rev-vdW-DF2 gives H2O* + F* → HF* + OH* over Ir(211) at an F precoverage of 12.8 per nm² (1.09 nm² cell) (remark: not checked against measurements; the layer rearranges into a higher form than its reference, and a lower one may exist; an adsorbed state may be short-lived) a reaction energy for separately adsorbed reactants and products of 0.64 eV.

HSE06-D3(BJ)//r2SCAN+rVV10 with a CCSD(T) cluster correction predicts that the etch step (*O)SiF3 + HF(g) + H2O(g) → *OH + H2O(g) + SiF4(g) (HF breaking the last Si-O back bond, with H2O as the proton's relay; once the site has reacted with 2 HF) on α-cristobalite SiO2(101) with a surface NH2 density of 4.9 nm⁻² (1.63 nm² cell) (remark: not checked against measurements; the surface is metastable, as it has a lower form) has an energy of reaction for infinitely separated reactants and products of 0.17 eV and an energy of the adsorbed products relative to the separated reactants of -0.64 eV.

RPBE//rev-vdW-DF2 predicts that the reaction AlF3* → AlF2* + F* on Al-terminated NiAl(100) (remark: this method puts whole depositions too far uphill) has a reaction energy for separately adsorbed reactants and products of -0.01 eV.

rev-vdW-DF2 gives the reaction CH3CH2OH* → CH2CH2OH* + H* on Mo(110) precovered with 4.5 N(CH3)2 per nm² (1.12 nm² cell) (remark: not checked against measurements; the layer rearranges into a higher form than its reference, and a lower one may exist) a reaction energy for separately adsorbed reactants and products of -0.15 eV.

RPBE//rev-vdW-DF2 gives the splitting of surface-bound SiI3CH2CHCH2 into surface-bound SiI2CH2CHCH2 and one iodine adatom on the nickel/silicon-terminated (010) face of NiSi (b the shortest axis, c the longest) (remark: not checked against measurements) a reaction energy for separately adsorbed reactants and products of -1.40 eV.

rev-vdW-DF2 gives the reaction Ti(N(CH3)2)2Cl2* + H* → Ti(N(CH3)2)2Cl* + HCl* on Si/Ti-terminated Ti5Si3(0001) (remark: this method puts whole depositions too far uphill; the program warned about an electronic state) a reaction energy for separately adsorbed reactants and products of 2.30 eV.

RPBE//r2SCAN+rVV10 gives the etch step *OH + *OH → *O + H2O(g) (H2O forming from OH and a neighbouring OH; once the site has reacted with 2 HF) on unpassivated β-Ga2O3 (010) surface (1.37 nm² cell) (remark: not checked against measurements; other bonds change too; the initial surface may have a lower form; the surface is metastable, as it has a lower form) a reaction energy (to the separated products, at the best site found) of 2.24 eV.

HSE06-D3(BJ)//r2SCAN+rVV10 predicts that the reaction O-H* + Si2Cl6 → O-Si(SiCl3)Cl2* + HCl (first ligand exchange; SiCl3 = trichlorosilyl) on amorphous HfO2 with 6.7 × 10¹⁴ OH groups/cm² (1.19 nm² cell) (remark: not checked against measurements; one patch of a glass that a learned potential made; other bonds change too) has an energy of reaction ΔEr (reactants and products both separated) of -1.17 eV, a ΔE (separated reactants → adsorbed products, before desorption) of -1.35 eV and a volatile by-product desorption energy of 0.18 eV.

r2SCAN+rVV10//rev-vdW-DF2 predicts that the reaction AlH(CH3)2Cl* + RuCl3* → Ru(CH3)Cl3* + AlH(CH3)Cl* on the Al/Ru-terminated RuAl(110) surface (remark: this method puts whole depositions too far uphill; the slab's lower magnetic state isn't used) has a reaction energy for separately adsorbed reactants and products of -1.19 eV.

RPBE//r2SCAN+rVV10 predicts that the etch step (*NH)2(*O)Si(OH) + HF(g) + HF(g) → (*NH)2SiF(OH) + *OH + HF(g) (HF breaking the Si-O back bond, with a second HF as the proton's relay) on amorphous Si2N2O surface bearing 1.7 NH2 groups, 3.4 OH groups and 3.4 NH groups per square nanometer (at the Si that starts bonded to O at 1.62, O at 1.66, N at 1.70 and N at 1.73 Å, whose 1.66 Å bond breaks, 1.18 nm² cell) (remark: not checked against measurements; its edge-sharing tetrahedra may be unusually reactive; one patch of a glass that a learned potential made; one site of one small amorphous model; the surface is metastable, as it has a lower form) has an energy of reaction for infinitely separated reactants and products of -0.44 eV, an energy of the adsorbed products relative to the separated reactants of -0.60 eV and a desorption energy E_des of the volatile product of 0.16 eV.

rev-vdW-DF2 predicts that the reaction Al(C2H5)(Cp)* → Al(C2H5)* + (Cp)* on Al/Cu-terminated η2-CuAl(001) (axes b < c < a) (remark: this method puts whole depositions too far uphill) has a reaction energy for separately adsorbed reactants and products of -0.38 eV.

optB88-vdW//rev-vdW-DF2 predicts that the H-transfer step from adsorbed CH3C to the Rh(100) surface, CH3C* → CH2C* + H* (remark: not checked against measurements) has a reaction energy for separately adsorbed reactants and products of 0.19 eV.

RPBE//rev-vdW-DF2 predicts that the reaction SiCl4* → SiCl3* + Cl* on Ni-terminated δ-Ni2Si(100) (axes b < a < c) precovered with 2.9 PF3 per nm² (1.05 nm² cell) (remark: not checked against measurements) has a reaction energy for separately adsorbed reactants and products of -0.56 eV.

RPBE//rev-vdW-DF2 predicts that SiBrN(CH3)2* → N(CH3)2* + SiBr* on HfSi(210) (Si-term., b < c < a) (remark: not checked against measurements) has a reaction energy for separately adsorbed reactants and products of 0.22 eV.

RPBE//r2SCAN+rVV10 gives the reaction O-H* + O-GaEt2* → (O)2GaEt* + C2H6 (later ligand exchange; following O-H* + GaEt3 → O-GaEt2* + C2H6; the grafted Ga is bonded to one O and one OH of the surface) on hydroxylated cubic bixbyite In2O3(111) with 3.4 bridging OH groups per nm² (1.78 nm² cell) (remark: not checked against measurements) an overall reaction energy, products separated of -0.07 eV, a ΔE_rxn (separated products, best site found) of -0.42 eV, an energy of reaction to the adsorbed products (desorption not included) of 0.09 eV and an energy of desorption of the gaseous product of -0.16 eV.

r2SCAN+rVV10//rev-vdW-DF2 gives the surface reaction WF6(ads) + SiH3(ads) → WF5(ads) + SiH3F(ads) on W(110) (remark: this method puts whole depositions too far uphill; an adsorbed state has a lower form, perhaps behind a barrier) a reaction energy for separately adsorbed reactants and products of -2.50 eV.